Computed values

## polar Pca2₁ phase of Hf0.5Zr0.5O2 with 12.5 cat.% Sc and compensating vacancies on 3.12% of O sites, epitaxially strained to the (001) plane of the polar phase at -2% biaxial strain, in its own lowest-energy orientation, single Hf14Zr14Sc4O62 SQS
r2SCAN+rVV10 results
Sc effective coordination number: 6.2
average first-shell bond length of Sc: 2.127 Å
Hf effective coordination number: 6.6
average first-shell bond length of Hf: 2.121 Å
Zr effective coordination number: 6.5
average first-shell bond length of Zr: 2.132 Å